Simulation summary

Q: What does transition-state theory on r2SCAN+rVV10 give for the reaction Al(CH3)2* → AlCH3* + CH3* (decomposition of an adsorbed fragment; the group's CH3 moves to a surface Si atom that is three or more bonds from its site, and its Al atom bonds to a surface Si atom that is two bonds from its site) at the two atoms of one dimer (Si-Al(CH3)2 and Si-CH3) on otherwise clean Si0.5Ge0.5(001)-2×1, strained to the lattice of Si (−2.0%) (2.36 nm² cell) (remark: this method missed its lab check on barriers; a state with two lone dangling bonds may have a lower, spin-polarized form; one random arrangement of the alloy; the surface rearranged as it relaxed)?
A: The log10(k/s⁻¹) from the start of the reaction path at 400 °C is 9.1, the log10(k/s⁻¹) from the start of the reaction path at 600 °C is 9.8, the log10(k/s⁻¹) from the start of the reaction path at 800 °C is 10.3 and the log10(k/s⁻¹) from the start of the reaction path at 1000 °C is 10.6.

Task: estimate the transition-state theory on r2SCAN+rVV10 result for the reaction C2H5* + H* → C2H6(g) (recombinative desorption) at two bonded surface atoms (In-C2H5 and As-H) on InAs (110) surface, otherwise clean (1.57 nm² cell) (remark: this method missed its lab check on barriers).
Answer: log10 of the rate coefficient for crossing the barrier, in s⁻¹, at 400 °C 2.5, log10 of the rate coefficient for crossing the barrier, in s⁻¹, at 550 °C 4.4 and log10 of the rate coefficient for crossing the barrier, in s⁻¹, at 700 °C 5.7

Q: What does transition-state theory on rev-vdW-DF2//r2SCAN+rVV10 give for the reaction O-H* + O-Y(OH)2* → (O)2Y(OH)* + H2O (condensation; following O-H* + YCp3 → O-Y(C5H5)2* + CpH and then O-Y(C5H5)2* + H2O → O-Y(C5H5)(OH)* + CpH and then O-Y(C5H5)(OH)* + H2O → O-Y(OH)2* + CpH; the grafted Y is bonded to two O and one OH of the surface) on a-SiO2 (4.1 OH/nm²) (1.45 nm² cell) (remark: not checked against measurements; a surface group had already gained or lost an atom, unlike in the equation; may be largely strain; one patch of a glass that a learned potential made; the products lie above the transition state; the starting fragment isn't quite the equation's; this method's largest rise lies between other states)?
A: The log₁₀(k/s⁻¹) from the initial state at 100 °C is 11.1, the log₁₀(k/s⁻¹) from the initial state at 200 °C is 11.3, the log₁₀(k/s⁻¹) from the initial state at 300 °C is 11.4 and the log₁₀(k/s⁻¹) from the initial state at 400 °C is 11.5.

Task: estimate the transition-state theory on ωB97M-V//r2SCAN+rVV10 result for the reaction Cl* + H* → HCl(g) (recombinative desorption) at two bonded surface atoms (Ga-Cl and Sb-H) on GaSb (110) surface, otherwise clean (1.58 nm² cell) (remark: r2SCAN+rVV10 missed its lab check on barriers).
Answer: log10 of the rate coefficient for crossing the barrier, in s⁻¹, at 400 °C 1.7, log10 of the rate coefficient for crossing the barrier, in s⁻¹, at 550 °C 3.8 and log10 of the rate coefficient for crossing the barrier, in s⁻¹, at 700 °C 5.3

Q: What does transition-state theory on HSE06-D3(BJ)//r2SCAN+rVV10 give for the reaction O-H* + TiCp2Me2 → O-Ti(C5H5)2Me* + CH4 (first ligand exchange) on hydroxylated anatase-phase TiO2 (001), terminal OH site density 4.7 per nm² (1.28 nm² cell) (remark: r2SCAN+rVV10 missed its lab check on barriers)?
A: The log10 of the rate coefficient in s⁻¹ for crossing the barrier out of the adsorbed state at 100 °C is 8.3, the log10 of the rate coefficient in s⁻¹ for crossing the barrier out of the adsorbed state at 200 °C is 9.1, the log10 of the rate coefficient in s⁻¹ for crossing the barrier out of the adsorbed state at 300 °C is 9.7 and the log10 of the rate coefficient in s⁻¹ for crossing the barrier out of the adsorbed state at 400 °C is 10.1.

Q: What does transition-state theory on rev-vdW-DF2//r2SCAN+rVV10 give for the reaction CoCp(CO)2 → Co(C5H5)(CO)* + CO* (dissociative adsorption) on bare Ta(110) (1.23 nm² cell) (remark: r2SCAN+rVV10 missed its lab check on barriers; a structure isn't fully relaxed)?
A: The log10 of the rate coefficient in s⁻¹ for crossing the barrier out of the adsorbed state at 100 °C is 8.0, the log10 of the rate coefficient in s⁻¹ for crossing the barrier out of the adsorbed state at 200 °C is 9.1, the log10 of the rate coefficient in s⁻¹ for crossing the barrier out of the adsorbed state at 300 °C is 9.8 and the log10 of the rate coefficient in s⁻¹ for crossing the barrier out of the adsorbed state at 400 °C is 10.3.

Task: estimate the transition-state theory on rev-vdW-DF2//r2SCAN+rVV10 result for the ligand transfer F* + SiCl(CH3)3 → Cl* + SiF(CH3)3, which hands Cl to a top Al atom (originally bonded to 3 O and 3 F) on F-terminated α-Al2O3(0001) (15.3 F/nm²) (1.37 nm² cell) (remark: r2SCAN+rVV10 missed its lab check on barriers; a lower path may exist; a surface atom is also pulled from its site).
Answer: log10 of the unimolecular rate constant in s⁻¹ at 150 °C, adsorbed state to transition state -15.7, log10 of the unimolecular rate constant in s⁻¹ at 250 °C, adsorbed state to transition state -10.1 and log10 of the unimolecular rate constant in s⁻¹ at 350 °C, adsorbed state to transition state -6.3

Q: What does transition-state theory on RPBE//r2SCAN+rVV10 give for the etch step (*Ge)2GeI2 → the surface without it + GeI2(g) (GeI2 leaving; once the site has reacted with 1 HI) on Ge(111) whose top-layer Ge atoms each carry one H (1.25 nm² cell) (remark: r2SCAN+rVV10 missed its lab check on barriers; the products lie above the transition state; the saddle may be that of another motion)?
A: The log10 of the rate coefficient for barrier crossing in s⁻¹ at 25 °C is 2.7, the log10 of the rate coefficient for barrier crossing in s⁻¹ at 250 °C is 7.6 and the log10 of the rate coefficient for barrier crossing in s⁻¹ at 600 °C is 10.2.

Task: estimate the transition-state theory on HSE06-D3(BJ)//r2SCAN+rVV10 with a CCSD(T) cluster correction result for the reaction CH3* + H* → CH4(g) (recombinative desorption) at the two atoms of the upper terrace's last dimer (Si-CH3 and Si-H) on otherwise H-terminated Si(001)-(2×1) with rebonded SB steps (4.73 nm² cell) (remark: r2SCAN+rVV10 missed its lab check on barriers; a bare dimer is flat rather than buckled in some state).
Answer: log10 of the rate coefficient for crossing the barrier, in s⁻¹, at 400 °C -9.3, log10 of the rate coefficient for crossing the barrier, in s⁻¹, at 600 °C -4.1, log10 of the rate coefficient for crossing the barrier, in s⁻¹, at 800 °C -0.8 and log10 of the rate coefficient for crossing the barrier, in s⁻¹, at 1000 °C 1.4

Q: What does transition-state theory on r2SCAN+rVV10 give for the reaction Cl* + H* → HCl(g) (recombinative desorption) at two bonded surface atoms (In-Cl and P-H) on InP(111)A-2×2, otherwise clean (1.80 nm² cell) (remark: this method missed its lab check on barriers; the products lie above the transition state)?
A: The log10 of the rate coefficient for crossing the barrier, in s⁻¹, at 400 °C is 4.6, the log10 of the rate coefficient for crossing the barrier, in s⁻¹, at 550 °C is 6.1 and the log10 of the rate coefficient for crossing the barrier, in s⁻¹, at 700 °C is 7.2.

Q: What does transition-state theory on HSE06-D3(BJ)//r2SCAN+rVV10 give for the etch step Cl2(g) → 2 Cl (each on 1 Si) (Cl2 breaking its Cl-Cl bond) on bare 4H-SiC(11-20) (1.07 nm² cell) (remark: not checked against measurements; a spin crossing wasn't calculated; the path was followed in a higher electronic state; the saddle may be that of another motion)?
A: The log10 of the unimolecular rate constant in s⁻¹ at 25 °C, adsorbed state to transition state is 11.5, the log10 of the unimolecular rate constant in s⁻¹ at 250 °C, adsorbed state to transition state is 11.9 and the log10 of the unimolecular rate constant in s⁻¹ at 600 °C, adsorbed state to transition state is 12.1.

Q: What does transition-state theory on ωB97M-V//r2SCAN+rVV10 give for the ligand transfer F* + SiCl4 → Cl* + SiFCl3, which hands Cl to the added Zn atom (originally bonded to 5 F) on ZnF2(110) with one added ZnF2 unit (1.65 nm² cell) (remark: r2SCAN+rVV10 missed its lab check on barriers; a barrierless path may exist; the products lie above the transition state)?
A: The log10 of the unimolecular rate constant in s⁻¹ at 150 °C, adsorbed state to transition state is 10.6, the log10 of the unimolecular rate constant in s⁻¹ at 250 °C, adsorbed state to transition state is 10.8 and the log10 of the unimolecular rate constant in s⁻¹ at 350 °C, adsorbed state to transition state is 11.0.

Q: What does transition-state theory on rev-vdW-DF2//r2SCAN+rVV10 give for the ligand transfer F* + AlCl3 → Cl* + AlFCl2, which hands Cl to a top La atom (originally bonded to 9 F) on LaF3(0001) (1.33 nm² cell) (remark: r2SCAN+rVV10 missed its lab check on barriers; a higher saddle may lie on the way; a lower path may exist; the products lie above the transition state)?
A: The log10 of the unimolecular rate constant in s⁻¹ at 150 °C, adsorbed state to transition state is 1.6, the log10 of the unimolecular rate constant in s⁻¹ at 250 °C, adsorbed state to transition state is 3.6 and the log10 of the unimolecular rate constant in s⁻¹ at 350 °C, adsorbed state to transition state is 4.9.

Q: What does transition-state theory on HSE06-D3(BJ)//r2SCAN+rVV10 give for the etch step (*N)2(*NH)SiF + HF(g) → (*N)2SiF2···*NH2 (HF adding across the Si-N back bond (to *NH)) on β-Si3N4(0001) (OH: 6.0 nm⁻², NH: 6.0 nm⁻²) (1.50 nm² cell) (remark: r2SCAN+rVV10 missed its lab check on barriers; the surface is metastable, as it has a lower form)?
A: The common logarithm of the rate coefficient in s⁻¹ for crossing the barrier from the adsorbed state at 25 °C is -12.0, the common logarithm of the rate coefficient in s⁻¹ for crossing the barrier from the adsorbed state at 250 °C is -1.6 and the common logarithm of the rate coefficient in s⁻¹ for crossing the barrier from the adsorbed state at 600 °C is 3.9.

Task: estimate the transition-state theory on RPBE//r2SCAN+rVV10 result for the reaction N2H4 → NHNH2* + H* (dissociative adsorption) on pristine Al(111) surface (1.10 nm² cell) (remark: r2SCAN+rVV10 missed its lab check on barriers).
Answer: log10 of the rate coefficient in s⁻¹ for crossing the barrier out of the adsorbed state at 300 °C 3.7 and log10 of the rate coefficient in s⁻¹ for crossing the barrier out of the adsorbed state at 400 °C 4.9

Task: estimate the transition-state theory on RPBE//r2SCAN+rVV10 result for the reaction WCl4* → WCl3* + Cl* (further dissociation; following WCl5 → WCl4* + Cl*; the grafted W is bonded to four Co of the surface) on pristine Co(0001) surface (0.84 nm² cell) (remark: not checked against measurements).
Answer: log10 of the rate coefficient for crossing the barrier, in s⁻¹, at 100 °C 10.1, log10 of the rate coefficient for crossing the barrier, in s⁻¹, at 200 °C 10.7, log10 of the rate coefficient for crossing the barrier, in s⁻¹, at 300 °C 11.1 and log10 of the rate coefficient for crossing the barrier, in s⁻¹, at 400 °C 11.3

Q: What does transition-state theory on rev-vdW-DF2//r2SCAN+rVV10 give for the reaction OH* + NH3 → NH2* + H2O (surface group's replacement) on hydroxylated rutile SnO2(110) with 4.7 on-top OH and 4.7 bridging OH per square nanometre (1.29 nm² cell) (remark: not checked against measurements; sensitive to the slab's thickness)?
A: The log10 of the rate coefficient in s⁻¹ for crossing the barrier out of the adsorbed state at 300 °C is -6.6 and the log10 of the rate coefficient in s⁻¹ for crossing the barrier out of the adsorbed state at 400 °C is -3.8.

Q: What does transition-state theory on ωB97M-V//r2SCAN+rVV10 give for the reaction SiH3* + H* → SiH4(g) (recombinative desorption) at an adatom and the nearest rest atom (N-SiH3 and Al-H) on (0001)-oriented AlN with a surface that is 2×2 reconstructed with N adatoms and otherwise covered by adsorbed hydrogen (1.00 nm² cell) (remark: r2SCAN+rVV10 missed its lab check on barriers; the products lie above the transition state)?
A: The log10 of the rate coefficient for crossing the barrier, in s⁻¹, at 1100 °C is 1.5, the log10 of the rate coefficient for crossing the barrier, in s⁻¹, at 1350 °C is 3.2 and the log10 of the rate coefficient for crossing the barrier, in s⁻¹, at 1600 °C is 4.5.

Task: estimate the transition-state theory on r2SCAN+rVV10 result for the reaction SiH4 → SiH3* + H* (dissociative adsorption) on bare monoclinic HfO2(-111) (1.31 nm² cell) (remark: this method missed its lab check on barriers; a higher saddle may lie on the way).
Answer: common logarithm of the rate coefficient in s⁻¹ for reaction from the adsorbed state at T = 100 °C 11.1, common logarithm of the rate coefficient in s⁻¹ for reaction from the adsorbed state at T = 200 °C 11.6, common logarithm of the rate coefficient in s⁻¹ for reaction from the adsorbed state at T = 300 °C 11.9 and common logarithm of the rate coefficient in s⁻¹ for reaction from the adsorbed state at T = 400 °C 12.2

Q: What does transition-state theory on ωB97M-V//r2SCAN+rVV10 give for the reaction GaCl3(g) → GaCl2* + Cl* (dissociative adsorption; GaCl2 goes to the As atom and Cl to the Ga atom) at two bonded surface atoms (bare Ga and bare As) on clean GaAs(110) (1.35 nm² cell) (remark: r2SCAN+rVV10 missed its lab check on barriers)?
A: The log10 of the rate coefficient in s⁻¹ for crossing the barrier out of the adsorbed state at 400 °C is 7.1, the log10 of the rate coefficient in s⁻¹ for crossing the barrier out of the adsorbed state at 550 °C is 8.2 and the log10 of the rate coefficient in s⁻¹ for crossing the barrier out of the adsorbed state at 700 °C is 8.9.

Task: estimate the transition-state theory on r2SCAN+rVV10 result for the reaction CH3* + H* → CH2* + H2(g) (elimination from an adsorbed fragment; the group's H leaves with the other site's H) at two neighbouring top atoms (In-CH3 and In-H) on otherwise H-terminated InN(0001) (H on three top atoms in four, 1.30 nm² cell) (remark: not checked against measurements).
Answer: log10 of the rate coefficient for crossing the barrier, in s⁻¹, at 400 °C -4.0, log10 of the rate coefficient for crossing the barrier, in s⁻¹, at 550 °C -1.2 and log10 of the rate coefficient for crossing the barrier, in s⁻¹, at 700 °C 0.7

Q: What does transition-state theory on r2SCAN+rVV10 give for the reaction S-H* + InMe3 → S-InMe2* + CH4 (first ligand exchange) on zinc-blende ZnS(110) with 1 ML of H2S (one per surface Zn), one third dissociated to SH + H (1.22 nm² cell) (remark: this method missed its lab check on barriers)?
A: The log10 of the rate coefficient in s⁻¹ for crossing the barrier out of the adsorbed state at 100 °C is 10.3, the log10 of the rate coefficient in s⁻¹ for crossing the barrier out of the adsorbed state at 200 °C is 10.8, the log10 of the rate coefficient in s⁻¹ for crossing the barrier out of the adsorbed state at 300 °C is 11.2 and the log10 of the rate coefficient in s⁻¹ for crossing the barrier out of the adsorbed state at 400 °C is 11.4.

Q: What does transition-state theory on HSE06-D3(BJ)//r2SCAN+rVV10 give for the reaction In(CH3)2* → InCH3* + CH3* (decomposition of an adsorbed fragment; the group's CH3 moves to a surface Ga atom that is three or more bonds from its site, and its In atom bonds to a surface Ga atom that is three or more bonds from its site) at two bonded surface atoms (Ga-CH3 and P-In(CH3)2) on GaP (110) surface, otherwise clean (1.25 nm² cell) (remark: r2SCAN+rVV10 missed its lab check on barriers)?
A: The log10 of the rate coefficient for crossing the barrier, in s⁻¹, at 400 °C is 8.1, the log10 of the rate coefficient for crossing the barrier, in s⁻¹, at 550 °C is 8.8 and the log10 of the rate coefficient for crossing the barrier, in s⁻¹, at 700 °C is 9.3.

Task: estimate the transition-state theory on r2SCAN+rVV10 result for the etch step *TiF + *F → TiF2(g) (the Ti is an adatom, and takes F from the terrace) on Ti(0001) with its terrace covered by 3.4 F per nm² (1.19 nm² cell) (remark: not checked against measurements; r2SCAN+rVV10's magnetism here may be an artefact; the products lie above the transition state).
Answer: log10 of the rate coefficient for barrier crossing in s⁻¹ at 25 °C 2.1, log10 of the rate coefficient for barrier crossing in s⁻¹ at 250 °C 6.8 and log10 of the rate coefficient for barrier crossing in s⁻¹ at 600 °C 9.3

Task: estimate the transition-state theory on rev-vdW-DF2//r2SCAN+rVV10 result for the reaction NH3 → NH2* + H* (dissociative adsorption) on pristine Cu(110) surface (1.08 nm² cell) (remark: r2SCAN+rVV10 missed its lab check on barriers).
Answer: log10 of the rate coefficient in s⁻¹ for crossing the barrier out of the adsorbed state at 400 °C 2.6

Task: estimate the transition-state theory on r2SCAN+rVV10 result for the reaction C-H* + ZnEt2 → C-ZnEt* + C2H6 (ligand exchange on a hydrogen-ended surface) on diamond(111) surface terminated by one H atom on every top-layer C atom (0.88 nm² cell) (remark: not checked against measurements).
Answer: log10 of the rate coefficient in s⁻¹ for crossing the barrier out of the adsorbed state at 300 °C -9.7 and log10 of the rate coefficient in s⁻¹ for crossing the barrier out of the adsorbed state at 400 °C -6.4

Task: estimate the transition-state theory on ωB97M-V//r2SCAN+rVV10 result for the ligand transfer Cl* + Ga(CH3)3 → CH3* + GaCl(CH3)2, which hands CH3 to a top Cu atom (originally bonded to 3 Cl) on CuCl(110) (1.60 nm² cell) (remark: r2SCAN+rVV10 missed its lab check on barriers; a higher saddle may lie on the way; a lower path may exist; other bonds change too; the products lie above the transition state; the whole slab distorted, so it may not be the real surface).
Answer: log10 of the unimolecular rate constant in s⁻¹ at 150 °C, adsorbed state to transition state -3.7, log10 of the unimolecular rate constant in s⁻¹ at 250 °C, adsorbed state to transition state -0.8 and log10 of the unimolecular rate constant in s⁻¹ at 350 °C, adsorbed state to transition state 1.2

Task: estimate the transition-state theory on r2SCAN+rVV10 result for the etch step *RuCl + *Cl → RuCl2(g) (the Ru is an adatom, and takes Cl from the terrace) on RuAl(110) with a terrace Cl coverage of 1.0 nm⁻² (1.00 nm² cell) (remark: not checked against measurements; a higher saddle may lie on the way; a lower path may exist; r2SCAN+rVV10's magnetism here may be an artefact; the products lie above the transition state).
Answer: log10 of the rate coefficient for barrier crossing in s⁻¹ at 25 °C -0.8, log10 of the rate coefficient for barrier crossing in s⁻¹ at 250 °C 4.8 and log10 of the rate coefficient for barrier crossing in s⁻¹ at 600 °C 7.8

Task: estimate the transition-state theory on rev-vdW-DF2//r2SCAN+rVV10 result for the ligand transfer F* + BCl3 → Cl* + BFCl2, which hands Cl to a top Ba atom (originally bonded to 7 F) on BaF2(111) (1.48 nm² cell) (remark: r2SCAN+rVV10 missed its lab check on barriers; a lower path may exist; the products lie above the transition state; the saddle may be that of another motion).
Answer: log10 of the unimolecular rate constant in s⁻¹ at 150 °C, adsorbed state to transition state 8.4, log10 of the unimolecular rate constant in s⁻¹ at 250 °C, adsorbed state to transition state 9.3 and log10 of the unimolecular rate constant in s⁻¹ at 350 °C, adsorbed state to transition state 10.0

Q: What does transition-state theory on HSE06-D3(BJ)//r2SCAN+rVV10 give for the reaction O-Zr(C5H5)(NMe2)2* + H2O → O-Zr(C5H5)(NMe2)(OH)* + HNMe2 (co-reactant's ligand exchange; following O-H* + ZrCp(NMe2)3 → O-Zr(C5H5)(NMe2)2* + HNMe2; the grafted Zr is bonded to two O of the surface) on amorphous InGaZnO4 with 6.9 OH per nm² (1.16 nm² cell) (remark: r2SCAN+rVV10 missed its lab check on barriers; a higher saddle may lie on the way; a lower path may exist; one patch of a glass that a learned potential made; the products lie above the transition state; the saddle may be that of another motion)?
A: The log10 of the rate coefficient in s⁻¹ for crossing the barrier out of the adsorbed state at 400 °C is 7.6.

Q: What does transition-state theory on HSE06-D3(BJ)//r2SCAN+rVV10 give for the reaction O-H* + Ti(OiPr)4 → O-Ti(OiPr)3* + iPrOH (first ligand exchange) on hydroxylated (0001) surface of wurtzite-type ZnO, bearing 5.6 bridging OH groups per square nanometre (1.08 nm² cell) (remark: r2SCAN+rVV10 missed its lab check on barriers; crowded by its periodic images; the polar slab has an unscreened field)?
A: The log10 of the rate coefficient in s⁻¹ for crossing the barrier out of the adsorbed state at 100 °C is 2.7, the log10 of the rate coefficient in s⁻¹ for crossing the barrier out of the adsorbed state at 200 °C is 4.8, the log10 of the rate coefficient in s⁻¹ for crossing the barrier out of the adsorbed state at 300 °C is 6.2 and the log10 of the rate coefficient in s⁻¹ for crossing the barrier out of the adsorbed state at 400 °C is 7.2.

Q: What does transition-state theory on ωB97M-V//r2SCAN+rVV10 give for the reaction O-H* + O-ZnEt* → (O)2Zn* + C2H6 (later ligand exchange; following O-H* + ZnEt2 → O-ZnEt* + C2H6; the grafted Zn is bonded to one O and two OH of the surface) on OH-terminated β-Ga2O3(010) with 5.8 terminal OH/nm² plus 5.8 bridging OH/nm² (1.37 nm² cell) (remark: r2SCAN+rVV10 missed its lab check on barriers; a higher saddle may lie on the way)?
A: The log10 of the rate coefficient for crossing the barrier, in s⁻¹, at 100 °C is -5.3, the log10 of the rate coefficient for crossing the barrier, in s⁻¹, at 200 °C is -1.6, the log10 of the rate coefficient for crossing the barrier, in s⁻¹, at 300 °C is 0.8 and the log10 of the rate coefficient for crossing the barrier, in s⁻¹, at 400 °C is 2.5.